Simulation summary

Formula  Space group  Theory  Result
Ba₂CoF₆  C2/m  r2SCAN+U  magnitude of C_Q(Co) 111 MHz; highest-frequency Co NQR line 23.8 MHz
CuMn₂(AsO₄)₂  P-1  r2SCAN+U  magnitude of C_Q(Mn) 28.5 MHz; highest-frequency Mn NQR line 8.40 MHz; arsenic electric field gradient (V_zz) -4.69 ×10²¹ V/m²; (V_xx − V_yy)/V_zz at the As site 0.42; magnitude of C_Q(As) 35.3 MHz; highest-frequency As NQR line 18.2 MHz
ZrTi₂Mn  Immm  r²SCAN  magnitude of C_Q(Ti) 18.6 MHz; highest-frequency Ti NQR line 3.98 MHz; manganese electric field gradient (V_zz) 3.45 ×10²¹ V/m²; (V_xx − V_yy)/V_zz at the Mn site 0.56; magnitude of C_Q(Mn) 27.5 MHz; highest-frequency Mn NQR line 7.83 MHz
GaTi3VSe8  R3m  r²SCAN  magnitude of C_Q(Ti) 4.69 MHz; highest-frequency Ti NQR line 0.985 MHz; vanadium electric field gradient (V_zz) 1.03 ×10²¹ V/m²; (V_xx − V_yy)/V_zz at the V site 0.00; magnitude of C_Q(V) 1.29 MHz; highest-frequency V NQR line 0.277 MHz
La₆AsP₃S₂  C2/m  r2SCAN+rVV10  magnitude of C_Q(S) 0.679 MHz; highest-frequency S NQR line 0.359 MHz
Ca₃NiIn₃Sn₂  P-62m  r²SCAN  magnitude of C_Q(Ni) 16.9 MHz; highest-frequency Ni NQR line 8.44 MHz; indium electric field gradient (V_zz) -9.39 ×10²¹ V/m²; (V_xx − V_yy)/V_zz at the In site 0.05; magnitude of C_Q(In) 175 MHz; highest-frequency In NQR line 29.2 MHz
LaCoPO  P4/nmm  r²SCAN  magnitude of C_Q(O) 0.848 MHz; highest-frequency O NQR line 0.254 MHz
SrCrNiAs₂  I-4m2  r²SCAN  magnitude of C_Q(Cr) 1.41 MHz; highest-frequency Cr NQR line 0.706 MHz; nickel electric field gradient (V_zz) -1.40 ×10²¹ V/m²; (V_xx − V_yy)/V_zz at the Ni site 0.00; magnitude of C_Q(Ni) 5.47 MHz; highest-frequency Ni NQR line 2.74 MHz
boron nitride  Fmm2  r2SCAN+rVV10  magnitude of C_Q(N) 0.105 MHz; highest-frequency N NQR line 0.080 MHz
NaZnAs  P4/nmm  r²SCAN  magnitude of C_Q(Zn) 2.71 MHz; highest-frequency Zn NQR line 0.813 MHz; arsenic electric field gradient (V_zz) 0.93 ×10²¹ V/m²; (V_xx − V_yy)/V_zz at the As site 0.00; magnitude of C_Q(As) 6.99 MHz; highest-frequency As NQR line 3.50 MHz
Rb₃SrIn₃I₈  R-3m  r2SCAN+rVV10  magnitude of C_Q(Sr) 2.68 MHz; highest-frequency Sr NQR line 0.447 MHz; indium electric field gradient (V_zz) 0.83 ×10²¹ V/m²; (V_xx − V_yy)/V_zz at the In site 0.76; magnitude of C_Q(In) 15.5 MHz; highest-frequency In NQR line 2.46 MHz
lead zinc vanadate hydroxide  Pnma  r²SCAN  magnitude of C_Q(H) 0.238 MHz; highest-frequency H NQR line 0.179 MHz
HfZrSb  I4/mmm  r²SCAN  magnitude of C_Q(Zr) 20.4 MHz; highest-frequency Zr NQR line 5.50 MHz; antimony electric field gradient (V_zz) -2.97 ×10²¹ V/m²; (V_xx − V_yy)/V_zz at the Sb site 0.00; magnitude of C_Q(Sb) 39.0 MHz; highest-frequency Sb NQR line 11.7 MHz
Sr₂In₂O₅  C2/m  r²SCAN  magnitude of C_Q(In) 136 MHz; highest-frequency In NQR line 22.7 MHz
Cu₂Co(AsO₄)₂  P-1  r2SCAN+U  magnitude of C_Q(Co) 77.6 MHz; highest-frequency Co NQR line 15.8 MHz; arsenic electric field gradient (V_zz) -6.31 ×10²¹ V/m²; (V_xx − V_yy)/V_zz at the As site 0.67; magnitude of C_Q(As) 47.5 MHz; highest-frequency As NQR line 25.5 MHz
C₇H₄CoO₂S  C2/c  r2SCAN+rVV10  magnitude of C_Q(S) 29.4 MHz; highest-frequency S NQR line 15.0 MHz
Rb₂BaP₂O₆  C2/m  r²SCAN  magnitude of C_Q(Ba) 20.3 MHz; highest-frequency Ba NQR line 10.3 MHz; phosphorus electric field gradient (V_zz) -0.64 ×10²¹ V/m²; (V_xx − V_yy)/V_zz at the P site 0.37
Ce₂PuSb₂N₂  C2/m  r²SCAN  magnitude of C_Q(N) 0.227 MHz; highest-frequency N NQR line 0.207 MHz
K2CrOF5  Cmcm  r2SCAN+U  magnitude of C_Q(Cr) 3.05 MHz; highest-frequency Cr NQR line 1.74 MHz; oxygen electric field gradient (V_zz) -5.03 ×10²¹ V/m²; (V_xx − V_yy)/V_zz at the O site 0.04; magnitude of C_Q(O) 3.11 MHz; highest-frequency O NQR line 0.933 MHz
Zr3Tc2Al  P4/mmm  r²SCAN  magnitude of C_Q(Al) 1.67 MHz; highest-frequency Al NQR line 0.501 MHz
Cs2NaTlSb2  Ibam  r2SCAN+rVV10  magnitude of C_Q(Na) 1.55 MHz; highest-frequency Na NQR line 0.810 MHz; thallium electric field gradient (V_zz) 3.94 ×10²¹ V/m²; (V_xx − V_yy)/V_zz at the Tl site 0.12; antimony electric field gradient (V_zz) -28.5 ×10²¹ V/m²; (V_xx − V_yy)/V_zz at the Sb site 0.06
BaAcAlTe₄  P2₁/m  r2SCAN+rVV10  magnitude of C_Q(Al) 1.22 MHz; highest-frequency Al NQR line 0.365 MHz; actinium electric field gradient (V_zz) 16.8 ×10²¹ V/m²; (V_xx − V_yy)/V_zz at the Ac site 0.96
rubidium chlorochromate  P2₁/c  r²SCAN  magnitude of C_Q(Cr) 21.6 MHz; highest-frequency Cr NQR line 10.8 MHz; chlorine electric field gradient (V_zz) 15.4 ×10²¹ V/m²; (V_xx − V_yy)/V_zz at the Cl site 0.07; magnitude of C_Q(Cl) 30.4 MHz; highest-frequency Cl NQR line 15.2 MHz
Zr₃NiIr₂Zn₃  P-62m  r²SCAN  magnitude of C_Q(Ni) 5.19 MHz; highest-frequency Ni NQR line 2.60 MHz; zinc electric field gradient (V_zz) 0.93 ×10²¹ V/m²; (V_xx − V_yy)/V_zz at the Zn site 0.09; magnitude of C_Q(Zn) 2.75 MHz; highest-frequency Zn NQR line 0.822 MHz
HfNi₁₄Ga  P4/mmm  r²SCAN  magnitude of C_Q(Ga) 0.846 MHz; highest-frequency Ga NQR line 0.423 MHz
Ba₂Pd₄InBi₃  P-4m2  r2SCAN+rVV10  magnitude of C_Q(In) 62.6 MHz; highest-frequency In NQR line 10.4 MHz
Rb2LiNpCl6  C2/m  r2SCAN+U  magnitude of C_Q(Li) 0.013 MHz; highest-frequency Li NQR line 0.007 MHz
LaMnN2  Pmmn  r²SCAN  magnitude of C_Q(Mn) 17.8 MHz; highest-frequency Mn NQR line 5.30 MHz
TaNiPt₆  Fmmm  r²SCAN  magnitude of C_Q(Ni) 16.7 MHz; highest-frequency Ni NQR line 8.34 MHz
Li3Mg2SbS6  C2/m  r²SCAN  magnitude of C_Q(Sb) 10.2 MHz; highest-frequency Sb NQR line 3.01 MHz
BaPdPtGa2  P4/nmm  r²SCAN  magnitude of C_Q(Pd) 157 MHz; highest-frequency Pd NQR line 47.1 MHz
TiPt₂Zn₂  Cmmm  r²SCAN  magnitude of C_Q(Zn) 7.86 MHz; highest-frequency Zn NQR line 2.26 MHz